| compound | symmetry | case | method | remark | electron effective mass [electron masses] |
|---|---|---|---|---|---|
| indium aluminum oxide (InAl<sub>3</sub>O<sub>6</sub>) | R3, rhombohedral | - | PBE | - | 0.35 |
| O<sub>4</sub>SiSn | C222<sub>1</sub>, orthorhombic | - | LDA | - | 0.54 |
| BiS<sub>2</sub>SbTe | Cm, monoclinic | - | PBE+D3(BJ) | - | 0.16 |
| S<sub>3</sub>SeSn<sub>2</sub> | Cm, monoclinic | two-dimensional (2D) nanosheet, 4L | PBE+D3 | doubtful | 0.36 |
| tin platinum sulfide (SnPt<sub>3</sub>S<sub>8</sub>) | P-3m1, trigonal | two-dimensional (2D) nanosheet, 2L | LDA | - | 0.38 |
| triclinic ordered In0.5Ga0.5AlO3 | P1, triclinic | - | optB88-vdW | - | 0.31 |
| SeTeW | P-3m1, trigonal | two-dimensional (2D) nanosheet, 1 layer thick | GLLB-SC | - | 0.35 |
| Ge<sub>2</sub>HfO<sub>8</sub>Zr | I-4, tetragonal | - | LDA | - | 0.78 |
| SSe<sub>5</sub>Sn<sub>3</sub> | Cm, monoclinic | two-dimensional (2D) nanosheet, 1 layer thick | PBEsol+D3 | doubtful | 0.32 |
| Mo<sub>2</sub>S<sub>3</sub>Se | P2<sub>1</sub>/m, monoclinic | two-dimensional (2D) nanosheet, 1 layer thick | r²SCAN+rVV10 | - | 0.46 |
| α-platinum dioxide | P-3m1, trigonal | two-dimensional (2D) nanosheet, 4L | r²SCAN+D3(BJ) | - | 0.91 |
| thallium aluminum bromide (TlAlBr<sub>4</sub>) | C2/m, monoclinic | - | rev-vdW-DF2 | - | 0.77 |
| As<sub>4</sub>Cd<sub>2</sub>GeSi | I-4, tetragonal | - | r2SCAN | - | 0.05 |
| Al<sub>2</sub>BaNb<sub>2</sub>O<sub>12</sub>Sr<sub>3</sub> | I4mm, tetragonal | - | r2SCAN | doubtful | 0.44 |
| strontium barium lead fluoride (SrBaPbF<sub>6</sub>) | P3m1, trigonal | - | GLLB-SC | - | 1.21 |
| bismuth telluride | R-3m, rhombohedral | two-dimensional (2D) nanosheet, 2L | LDA | - | 0.08 |